1. tetragonal strontium titanate, nearest-neighbor Al_Ti–V_O pair, charge +2, spin 1/2, on the O site with 4 Sr and 2 Ti at a mean 2.49 Å, about C1 symmetry, nucleus: Sr with 12 O at 2.65 to 2.91 Å, 2.79 Å from the atom with the most spin: DD-PBE0 on HSE06 geometries (remark: some of the distortion may be the host's own) ⁸⁷Sr quadrupolar coupling constant CQ -13.4 MHz, atomic spin population (Voronoi partitioning) -0.005 electrons
2. baddeleyite-type hafnium oxide, nearest-neighbor Sr_Hf–Cuᵢ pair, charge 0, spin 1/2, about C1 symmetry, nucleus: Sr with 7 O at 2.27 to 2.48 Å, part of the defect, 3.04 Å from the atom with the most spin: hybrid DFT (HSE06) ⁸⁷Sr quadrupolar coupling constant CQ 47.9 MHz, asymmetry parameter of the electric-field-gradient (EFG) tensor 0.55, atomic spin population (Voronoi partitioning) -0.001 electrons, atomic d spin population ρd (PAW sphere) -0.001 electrons